DFT results

Q: What does r2SCAN meta-GGA give for Pt4Co4Si3Ge [Pm]?
A: The magnetic moment per atom is 0.36 Bohr magnetons per atom.

Task: estimate the r2SCAN meta-GGA result for Ni6Co3Mn5 [Cm, no. 8].
Answer: magnetic moment per atom 1.71 Bohr magnetons per atom

Q: What does DFT (PBEsol) give for MnBPb [P21/m]?
A: The magnetic moment per atom is 0.74 Bohr magnetons per atom.

Task: estimate the r2SCAN+rVV10 result for Cr3FeAl4 [P4/mmm] (remark: not the ground state).
Answer: magnetic moment per atom 1.31 Bohr magnetons per atom

Q: What does DFT-LDA give for Ru3Ir3Co [Cm] (spins parallel)?
A: The magnetic moment per atom is 0.19 Bohr magnetons per atom.

Task: estimate the HSE06 hybrid DFT result for CoRb2F4 [I4/mmm, no. 139] (FM state).
Answer: magnetic moment per atom 0.43 Bohr magnetons per atom

Q: What does PBEsol+SOC give for Au2U [Cmcm, no. 63]?
A: The magnetic moment per atom is 0.69 Bohr magnetons per atom.

Q: What does HSE06 hybrid DFT give for PtCuF6 [P-31c, no. 163]?
A: The magnetic moment per atom is 0.12 Bohr magnetons per atom.

Q: What does mBEEF give for Zn3CoEu [Pm-3m, no. 221] (at p = 15 GPa) (remark: doubtful)?
A: The magnetic moment per atom is 1.34 Bohr magnetons per atom.

Task: estimate the DFT (PBEsol) result for Co7Ir5 [P3m1, no. 156] (remark: not the ground state).
Answer: magnetic moment per atom 0.95 Bohr magnetons per atom

Q: What does PBEsol+SOC give for Ga3Pu [Pm-3m, no. 221]?
A: The magnetic moment per atom is 0.00 Bohr magnetons per atom.

Task: estimate the DFT (PBEsol) result for NiCr3P4 [Cc, no. 9].
Answer: magnetic moment per atom 0.18 Bohr magnetons per atom